Calculated properties

Formula & Space group & Case & Theory & Smallest direct quasiparticle gap from G0W0 on top of r2SCAN [eV] & G₀W₀/r²SCAN gap difference E$_g$(direct) − E$_g$(fundamental) [eV] \\
\hline
RhAsO4 & I41md & - & G0W0 from r2SCAN & 1.46 & 0.28 \\
Rb$_2$HgTe$_2$ & #72 & - & G0W0 from r2SCAN & 2.69 & 0.08 \\
TiGeO$_4$ & #65 & - & G0W0 from r2SCAN & 3.19 & 0.00 \\
BaTaO2N & Ima2 & start: r²SCAN & G0W0 from r2SCAN & 2.52 & 0.00 \\
LiBeAs & #129 & - & G0W0 from r2SCAN & 2.36 & 0.29 \\
CdInCl3 & R3m & - & G0W0 from r2SCAN & 4.73 & 0.98 \\
SrGa$_2$As$_2$O$_7$ & #155 & - & G0W0 from r2SCAN & 6.79 & 0.09 \\
Ca(SCN)2 & P-421m & start: r²SCAN & G0W0 from r2SCAN & 5.87 & 0.05 \\
LiMgH3 & R3 & - & G0W0 from r2SCAN & 6.63 & 0.96 \\
BaGaGeH & #156 & start: r²SCAN & G0W0 from r2SCAN & 0.94 & 0.00 \\
Ca$_2$NF (calcium nitride fluoride) & #227 & - & G0W0 from r2SCAN & 3.58 & 0.00 \\
CsSbO$_2$ & #15 & - & G0W0 from r2SCAN & 4.38 & 0.01 \\